DFT results

| Formula | Symmetry | Functional | Result |
|---|---|---|---|
| YNiSb | #216 | r²SCAN | gap slope with pressure 5.4 meV/GPa; calculated gap slope with log volume -0.53 eV; calculated least direct gap slope with log volume -1.87 eV; hydrostatic bulk modulus 97.9 GPa |
| C5H18N2O21Se6V3 | #1 | r2SCAN+U+rVV10 | gap slope with pressure -16.5 meV/GPa; calculated gap slope with log volume 0.53 eV; calculated least direct gap slope with log volume 0.56 eV; log moment slope with log volume 0.13; hydrostatic bulk modulus 32.0 GPa |